DFT results

KAtCl4 in I4/mcm; r2SCAN+rVV10 shifted to the HSE06 gap; onset of direct absorption at 1 per μm: 3.49 eV; calculated onset above band gap: 0.18 eV; onset of direct absorption at 10 per μm: 4.34 eV; direct absorption at 589 nm: 0.00 per μm; efficiency of an ideal solar cell 0.5 μm thick by direct absorption: 0.9 %
MgGa2HfO6 in R3; r2SCAN shifted to the HSE06 gap; onset of direct absorption at 1 per μm: 5.50 eV; calculated onset above band gap: 0.06 eV; onset of direct absorption at 10 per μm: 6.08 eV; direct absorption at 589 nm: 0.00 per μm; efficiency of an ideal solar cell 0.5 μm thick by direct absorption: 0.0 %
CsNdS2 in R-3m, #166; r2SCAN+rVV10 shifted to the HSE06 gap (remark: 4f levels left out); onset of direct absorption at 1 per μm: 3.43 eV; calculated onset above band gap: 0.43 eV; onset of direct absorption at 10 per μm: 3.59 eV; direct absorption at 589 nm: 0.00 per μm; efficiency of an ideal solar cell 0.5 μm thick by direct absorption: 1.3 %
CsSmS2 in R-3m, #166; r2SCAN+rVV10 shifted to the HSE06 gap (remark: 4f levels left out); onset of direct absorption at 1 per μm: 3.49 eV; calculated onset above band gap: 0.50 eV; onset of direct absorption at 10 per μm: 3.64 eV; direct absorption at 589 nm: 0.00 per μm; efficiency of an ideal solar cell 0.5 μm thick by direct absorption: 1.1 %
SrTaSbO6 in P-31c; r2SCAN shifted to the HSE06 gap; onset of direct absorption at 1 per μm: 5.27 eV; calculated onset above band gap: 0.41 eV; onset of direct absorption at 10 per μm: 5.66 eV; direct absorption at 589 nm: 0.00 per μm; efficiency of an ideal solar cell 0.5 μm thick by direct absorption: 0.0 %
Sr3Ga3TaSi2O14 in P321, #150; r2SCAN shifted to the HSE06 gap; onset of direct absorption at 1 per μm: 5.92 eV; calculated onset above band gap: 0.10 eV; onset of direct absorption at 10 per μm: 6.10 eV; direct absorption at 589 nm: 0.00 per μm; efficiency of an ideal solar cell 0.5 μm thick by direct absorption: 0.0 %
Tl3CoCl5 in I4/mcm, #140; r2SCAN+U+rVV10 shifted to the HSE06 gap; onset of direct absorption at 1 per μm: 3.67 eV; calculated onset above band gap: 0.11 eV; onset of direct absorption at 10 per μm: 5.01 eV; direct absorption at 589 nm: 0.00 per μm; efficiency of an ideal solar cell 0.5 μm thick by direct absorption: 0.6 %
C12H18CdN10O10P2 in P-1, #2; r2SCAN+rVV10 shifted to the HSE06 gap; onset of direct absorption at 1 per μm: 4.37 eV; calculated onset above band gap: 0.07 eV; onset of direct absorption at 10 per μm: 4.55 eV; direct absorption at 589 nm: 0.00 per μm; efficiency of an ideal solar cell 0.5 μm thick by direct absorption: 0.0 %
CsPdRhF6 in Imma, #74; r2SCAN shifted to the HSE06 gap; onset of direct absorption at 1 per μm: 3.18 eV; calculated onset above band gap: 0.08 eV; onset of direct absorption at 10 per μm: 3.75 eV; direct absorption at 589 nm: 0.00 per μm; efficiency of an ideal solar cell 0.5 μm thick by direct absorption: 2.8 %
Ba2IClF2 in P4mm, #99; r2SCAN shifted to the HSE06 gap + SOC; onset of direct absorption at 1 per μm: 5.50 eV; calculated onset above band gap: 0.21 eV; onset of direct absorption at 10 per μm: 6.40 eV; direct absorption at 589 nm: 0.00 per μm; efficiency of an ideal solar cell 0.5 μm thick by direct absorption: 0.0 %
KInUCl6 in P-31c, #163; r2SCAN+U shifted to the HSE06 gap; onset of direct absorption at 1 per μm: 3.00 eV; calculated onset above band gap: 0.07 eV; onset of direct absorption at 10 per μm: 5.44 eV; direct absorption at 589 nm: 0.00 per μm; efficiency of an ideal solar cell 0.5 μm thick by direct absorption: 2.6 %
CsK2At3 in P-3m1; r2SCAN shifted to the HSE06 gap + SOC; onset of direct absorption at 1 per μm: 3.14 eV; calculated onset above band gap: 0.02 eV; onset of direct absorption at 10 per μm: 4.40 eV; direct absorption at 589 nm: 0.00 per μm; efficiency of an ideal solar cell 0.5 μm thick by direct absorption: 3.0 %
Na2LiZnBr5 in Cmc21, #36; r2SCAN+rVV10 shifted to the HSE06 gap; onset of direct absorption at 1 per μm: 4.68 eV; calculated onset above band gap: 0.10 eV; onset of direct absorption at 10 per μm: 5.83 eV; direct absorption at 589 nm: 0.00 per μm; efficiency of an ideal solar cell 0.5 μm thick by direct absorption: 0.0 %
RbAcCoO4 in P21/m, #11; r2SCAN+U shifted to the HSE06 gap; onset of direct absorption at 1 per μm: 3.18 eV; calculated onset above band gap: 0.03 eV; onset of direct absorption at 10 per μm: 3.63 eV; direct absorption at 589 nm: 0.00 per μm; efficiency of an ideal solar cell 0.5 μm thick by direct absorption: 2.8 %
Cs3Al2H9 in P63/mmc, #194; r2SCAN shifted to the HSE06 gap; onset of direct absorption at 1 per μm: 4.99 eV; calculated onset above band gap: 0.65 eV; onset of direct absorption at 10 per μm: 5.34 eV; direct absorption at 589 nm: 0.00 per μm; efficiency of an ideal solar cell 0.5 μm thick by direct absorption: 0.0 %
Li2Ag2MgF6 in C2/m, #12; r2SCAN shifted to the HSE06 gap; onset of direct absorption at 1 per μm: 4.86 eV; calculated onset above band gap: 0.72 eV; onset of direct absorption at 10 per μm: 6.55 eV; direct absorption at 589 nm: 0.00 per μm; efficiency of an ideal solar cell 0.5 μm thick by direct absorption: 0.0 %